Computed values

orthorhombic CaCu$_2$O$_3$ [Pmmn], biaxially strained by +1% in the (001) plane, cell otherwise fixed by MGGAC => average DOS within approximately ±0.4 eV of the Fermi level 0.288 states/eV per atom